| formula | symmetry | method | volume [Å^3/atom] |
|---|---|---|---|
| trigonal Nb2Ge | P-3m1 | DFT-LDA | 17.6 |